According to DFT-r2SCAN, BaLaSbO5 in C2/m (no spin) has a density ρ of 6.31 g/cm^3 and a cohesive energy Ec of 5.57 eV atom⁻¹.

At the r2SCAN+rVV10 level, Mg3SnP2Se2 in P4/mmm shows a density ρ of 4.21 g/cm^3, a decomposition energy ΔEd (compound minus competing phases) of 173 meV/atom, a cohesive energy Ec of 3.44 eV atom⁻¹ and an electronic DOS g(EF) of 0.28 per eV per atom.

According to DFT-r2SCAN, TiTa₃N₆ in P6̄m2, #187 has a density ρ of 8.06 g/cm^3, a decomposition energy ΔEd (compound minus competing phases) of 189 meV/atom, a cohesive energy Ec of 6.95 eV atom⁻¹ and an electronic DOS g(EF) of 0.09 per eV per atom.

According to r2SCAN+rVV10, HfSi₂N₄ in P2₁/c, #14 has a density ρ of 6.27 g/cm^3, a decomposition energy ΔEd (compound minus competing phases) of 76 meV/atom and a cohesive energy Ec of 6.54 eV atom⁻¹.